DFT results

According to PBEsol, NiAl (CsCl prototype) with Al replaced by Mn at the Σ5 [001](310) STGB (1.29 solute atoms per nm²) (remark: not checked against measurements) has a lowest segregation energy relative to the same kind of site in bulk NiAl (negative if bound) of 0.02 eV.